We ran hybrid DFT (HSE06) on an O vacancy near the interface, SiO<sub>2</sub> on Si<sub>3</sub>N<sub>4</sub> (1.4 Å into the amorphous SiO2 from interface 2, at a site bonded to 2 Si) (remark: one site in one model) and found that its total spin moment in charge state +1 is 1 μ_B, its smallest Si-Si interatomic distance across the vacant site (charge state +1) is 3.85 angstrom and its Hirshfeld spin moment of the Si atom carrying the most spin, charge state +1 is 0.64 μ_B. When F on O's site in amorphous In-Ga-Zn oxide (In:Ga:Zn = 2:3:1) (at an O site originally bonded to Ga at 1.87 Å, Ga at 1.93 Å, In at 2.18 Å) is calculated with DD-PBE0 (remark: a learned potential made the glass; not checked against measurements; one site in one model), the (+/−) charge transition level below the CBM is -0.90 eV. When an In atom (bonded to 6 O; 3.72 Å from the defect) at an O vacancy holding two H (charge +2; as one H on metal and a hydroxyl; the missing O was bonded to 3 In and 1 Ga; nearest metals Ga at 1.8 Å, In at 2.3 Å, In at 2.3 Å, In at 2.3 Å and In at 3.5 Å) in non-crystalline In–Ga–Zn oxide with [In]:[Ga]:[Zn] = 5:1:3 is calculated with LAK on r2SCAN geometries (remark: such values missed their lab check, which had only other elements; a learned potential made the glass), the ¹¹⁵In nuclear quadrupole coupling constant (C_Q) is -200 MHz. We ran r2SCAN+rVV10 on HfCl4 adsorbed on a full inhibitor layer of (dimethylamino)trimethylsilane (bound by SiMe3(NMe2) + H* → SiC3H9* + C2H7N; 3.9 per nm²) on amorphous Ta2O5 with 4.7 OH per nm² (1.27 nm² cell) (remark: one patch of a glass that a learned potential made; the slab has a lower form) and found that its shortest Cl–H distance between the molecule and an inhibitor (Cl in the molecule, H in the inhibitor) is 2.93 angstrom, its z-position of the precursor Hf relative to the top heavy atom of the undisturbed layer is 1.4 angstrom and its net Bader charge of the adsorbed molecule is 0.01 e. We ran rev-vdW-DF2 on the elementary step SiH<sub>3</sub>Cl* + * → SiH<sub>3</sub>* + Cl* on Mo(111) (remark: not checked against measurements) and found that its reaction energy with each species adsorbed separately is -2.05 eV. We ran DFT (LDA) on monoclinic (P21/c) HfO2 with Si on 6.25% of the cation sites (stress-free, one quasi-random Hf30Si2O64 cell) (remark: not checked against measurements) and found that its average high-frequency dielectric constant ε<sub>∞</sub> is 4.89. When gaseous Te(SiH3) (name: (silyl)tellurium) is calculated with CCSD(T)//ωB97X-D3(BJ) (remark: not checked against measurements), the vertical ionisation energy (VIE) is 8.69 eV, the AIE is 8.50 eV, the vertical first electron affinity is 2.28 eV, the electron affinity (adiabatic) is 2.38 eV and the anion vertical electron detachment energy (VEDE) is 2.52 eV. When Cu solute atom at the [0001]-tilt Σ7 (21-30) symmetric GB in hexagonal close-packed Ru (one solute atom per 0.61 nm²) is calculated with DFT (PBEsol) (remark: only its sign in r2SCAN was checked against measurements; the host has moments that may be an artifact), the Δ(2γ_int) per solute atom in the Rice-Wang model, solute in the as-cleaved position (negative = embrittling) is -0.67 eV. When the reaction of the HF<sub>2</sub>⁻ anion with Si(CH<sub>3</sub>)<sub>2</sub>(NH<sub>2</sub>)–NHSiH<sub>3</sub> (model compound for SiCN) that cleaves the Si–N linkage in water (3 further explicit waters, etchant at 1 mol/L, associative path) is calculated with ωB97M-V/SMD//B3LYP-D4 (remark: this method missed its lab check; probably overstates the barrier, as another protonated group would leave first; ωB97M-V's Si-N barriers are far below those from measured etch rates), the gas-phase electronic term ΔE‡_gas of the Gibbs energy of activation at 25 °C is 94.8 kJ/mol, the ΔΔG‡_solv (continuum model, 25 °C) is -17.6 kJ/mol, the zero-point component ΔE<sub>ZPE</sub> of the Gibbs activation energy at 25 °C is -3.1 kJ/mol, the thermal contribution to the activation enthalpy (excluding zero-point energy) at 25 °C is -3.7 kJ/mol and the entropic barrier −TΔS‡ at 25 °C is 8.6 kJ/mol. When the surface reaction CCCC_ads → CCC_ads + C<sub>ads</sub> at the Al/Co-terminated (110) surface of CoAl is calculated with harmonic transition-state theory on r2SCAN+rVV10//rev-vdW-DF2 (remark: the same calculation in rev-vdW-DF2 missed its lab check on barriers; the energy of spin polarization is rev-vdW-DF2's; the program warned about an electronic state; the slab's lower magnetic state isn't used), the log10 of the reverse rate coefficient in s⁻¹ per surface site at 300 °C, for unit coverages of the reacting species is 0.0. We ran rev-vdW-DF2//r2SCAN+rVV10 on initially bare InP(110), after adsorbing 10.9 Cl per nm² (1.47 nm² cell) (remark: a rebuilt layer, which a real surface needn't reach; r2SCAN+rVV10 missed its lab check on level shifts) and found that its vacuum level offset between the modified and unmodified surfaces (modified minus unmodified), referenced to the bulk-like region of the slab is 0.54 eV. When an In atom (with a share of the trapped electrons; neighbours O at 2.12, 2.16, 2.17, 2.20 and 2.47 Å; nearest metal Ga at 2.77 Å; 3.69 Å from the defect) at an O vacancy holding one H (charge -1; as H on metal; the missing O was bonded to 3 In and 1 Ga; nearest metals In at 2.1 Å, Ga at 2.2 Å, In at 2.5 Å, In at 2.7 Å and In at 3.7 Å) in amorphous ternary oxide containing indium and gallium in a mole ratio of 3 to 1 is calculated with LAK ΔSCF on r2SCAN geometries (remark: not checked against measurements; a learned potential made the glass; it may ionize in a larger cell; metals trap two of the electrons, and in HSE06 such forms are almost never as stable as charge +1; without the cell's charged background, about 0.2 eV higher per unit of positive charge), the In 3d core-level binding energy shift relative to the In average in the defect-free film is -0.68 eV. When HfO<sub>2</sub> in the polar orthorhombic Pca2_1 structure with La replacing 12.5% and Ti replacing 6.25% of the cations, charge-balanced by vacancies on 3.12% of the O sites (stress-free, one quasi-random Hf26La4Ti2O62 cell, lowest unconstrained path found for polarization reversal in 32 formula units) is calculated with r2SCAN+rVV10 (remark: not checked against measurements; the polar phase is strongly distorted; its saddle is one of uniform reversal), the energy barrier for polarization reversal is 19.3 meV per formula unit. We ran DFT (r2SCAN) on fcc Cu(111) with a thin melt-quenched Cu<sub>2</sub>O overlayer (layer of 41 atoms per nm², mean of 2 samples, 89 Å² surface cell) (remark: a learned potential made the layer) and found that its mean adsorbate–surface bond length d(Cu–Cu) is 2.67 angstrom and its mean length of the Cu–O bonds joining the added atoms to the substrate is 2.13 angstrom. We ran r2SCAN on r2SCAN+rVV10 geometries on a surface Al atom (bonded to 4 N; 2.6 Å below the surface's top heavy atom; one of 6 alike) of AlN(10-10) with coadsorbed OH and H, one on each first-layer Al and N atom, respectively (remark: the surface is metastable, as it has a lower form) and found that its Al Bader charge (ground state) is 2.41 e and its Q<sub>Bader</sub> of Al (final state, incl. core-hole charge) is 2.72 e. We ran ωB97X-D3(BJ) on the vapor-phase reaction of Ir(acac)(CO)<sub>2</sub> with Si<sub>2</sub>H<sub>6</sub> to form the oxidative-addition product Ir(SiH<sub>3</sub>)<sub>2</sub>(acac)(CO)<sub>2</sub> (acac: acetylacetonate) and found that its entropy change of the reaction at 298 K and 1 bar is -153.1 J/(mol K) and its ΔZPE of reaction is 4.3 kJ/mol.